Computed values

HfS2Se2Ta [C2/m, No. 12], two-dimensional (2D) nanosheet, layer count 1 / rVV10 / calculated E_g: 0.00 eV
LaRuNAs [P4/nmm], (100) surface, 6.1 Å film / HSEsol / calculated E_g: 0.00 eV
FeCoPt [I4mm], (110) surface, 9.5 Å film / DFT (PBEsol) / calculated E_g: 0.00 eV
SiTiZr [P4/nmm, No. 129] / hybrid DFT (HSE06) / calculated E_g: 0.00 eV
CSiV3 [Pnma, No. 62], (001) facet, 11.1 Å thin film / DFT (PBEsol) / calculated E_g: 0.00 eV
CoFeNi4Pt3 [Cm, No. 8] / DFT (PBEsol) / calculated E_g: 0.00 eV
GeRhRuTa, thin (100)-oriented layer, thickness ~8 Å, Co replacing the outermost Rh atoms / DFT (PBEsol) / calculated E_g: 0.00 eV
MgPd6Sc [P4/mmm, No. 123] / HSEsol / calculated E_g: 0.00 eV
ordered PdSe0.25S0.75 [P-1, No. 2] / hybrid DFT (HSE06) / calculated E_g: 0.65 eV
Be2MgP2 [P-3m1, No. 164] / HSEsol / calculated E_g: 1.21 eV
Lu2PbCl2 [R-3m], sheet, 1 layer / HSE06+D3(BJ) / calculated E_g: 0.26 eV
C2GaGeSc4 [P-6m2, No. 187], (11-20) facet, 8.2 Å thin film / HISS / calculated E_g: 0.00 eV